Computed values

## TiTaGe2Si2 in C2
PET-OMat-S (machine-learned potential) results
cell volume per atom: 15.4 Å³ per atom

## trigonal ordered Sc₀.₅In₀.₅N in P3m1, trigonal
MACE-MPA-0+D3(BJ) (machine-learned potential) results
K0: 117 GPa

## monoclinic HfVO₄ in P2₁, monoclinic, (001) facet, slab thickness = 9.9 Å
HSE06 results
net magnetization: 0.17 μB/atom

## rhombohedral MnSe (manganese monoselenide) in R3̄m, rhombohedral, P_Se, site fraction 1/14
rSCAN results
calculated largest energy gap near the Fermi level: 1.147 eV
calculated energy of the lowest unoccupied state relative to the highest occupied state: 0.000 eV
experiment: undoped MnSe (NaCl type, Fm-3m): band gap 2.5 eV

## HgSe in P3221, Cd substituting for Hg, 1 in 12
MACE-MPA-0 (machine-learned potential) results
energy of substitution: -0.76 eV

## trigonal Mg₃Zn₂CdTe₆ in P31m, trigonal
PBEsol+D3 results
remark: doubtful: it includes the strain energy of another functional's geometry
alloy formation enthalpy from the P3m1 parent compounds MgZnTe₂ and MgCdTe₂: -4.159 meV/atom

## PbTiCl3I3 in P3
PET-OMat-S+D3(BJ) (machine-learned potential) results
heat of formation: -1.33 eV/atom

## monoclinic AgBiO₂ in C2/m, monoclinic, (010) facet, slab thickness = 5.3 Å
LDA results
calculated direct band gap: 1.269 eV